formula; symmetry; system; theory; ΔH_f [eV atom⁻¹]; experiment
trigonal Ge2As2Te5; P-3m1; -; r²SCAN+rVV10; 0.0; -
LiGaSiTe4; I-4; -; DFT-HSE06; -0.5; -
tetragonal SrThN2; I4_1/amd; -; r²SCAN+rVV10; -1.6; -
triclinic SbOF3; P-1; -; r²SCAN+rVV10; -2.2; -
TiSi3Se4S4; P-4; -; vdW-DF-cx; -0.6; -
TiO(SeO4); Pnma; -; r²SCAN+rVV10; -1.8; -
orthorhombic Ba3Al2F12; Pnnm; -; DFT-r2SCAN; -4.1; -
rhombohedral Sb2PoTe2; R-3m; -; r²SCAN+rVV10; -0.1; -
orthorhombic GeBrCl; Pnma; -; r²SCAN+rVV10; -0.7; -
tetragonal SrAg2Br4; I422; -; r²SCAN+rVV10; -1.2; -
NaTl2NbTe4; I-42m; -; r²SCAN+rVV10; -0.5; -
hexagonal CaIn2P2; P-6m2; spin-restricted; DFT-r2SCAN; -0.7; -
orthorhombic Mg2In3Te5; Immm; -; r²SCAN+rVV10; -0.6; -
orthorhombic TaVH3; Cmme; -; DFT-r2SCAN; -0.2; -
tetragonal ThPtSi; I4_1md; -; DFT-r2SCAN; -1.3; -
triclinic Li2O2; P-1; -; DFT-r2SCAN; -1.5; Li2O2 (P63/mmc): formation enthalpy -634.3 kJ/mol (298.15 K)
Ca2Ga2I; P63/mmc; -; r²SCAN+rVV10; -1.0; -
cubic LiLuPdSn; F-43m; -; r²SCAN+rVV10; -0.8; -
cubic LiSn4Se8; F-43m; -; r²SCAN+rVV10; -0.6; -
monoclinic TeBr2Cl2; P2/c; -; r²SCAN+rVV10; -0.6; -
orthorhombic KZnScTe3; Cmmm; -; DFT-r2SCAN; -1.2; -
monoclinic Cs3InP2; C2/m; -; r²SCAN+rVV10; -0.5; -
orthorhombic AgZnMoO4(OH); Pnma; -; r²SCAN+rVV10; -1.5; -
cubic Li3NbS4; P-43m; -; r²SCAN+rVV10; -1.3; -
cubic PaN2; Fm-3m; -; DFT-PBEsol; -1.4; -
Rb3YP2; Ibam; -; DFT-r2SCAN; -0.8; -
cubic Ni2BeSi; Fm-3m; -; DFT-r2SCAN; -0.5; -
monoclinic Rb2Tl2GeO4; P2_1/c; -; r²SCAN+rVV10; -1.5; -
orthorhombic Th2RuSi3; Imm2; -; r²SCAN+rVV10; -0.8; -
monoclinic SrZnGe2O6; C2/m; -; DFT-HSE06; -2.0; -
tetragonal MgHgCd; P4mm; -; DFT-r2SCAN; -0.1; -
tetragonal Sr2GaH7; P4_2/m; -; r²SCAN+rVV10; -0.4; -